Computed values

When Cd₂Hg₄SeS₅ [Cm] is calculated with HSE06 (remark: doubtful: it includes the strain energy of another functional's geometry), the energy of mixing from CdHg2S3 and CdHg2Se3 in the Cmc21 structure is 4.113 meV/atom.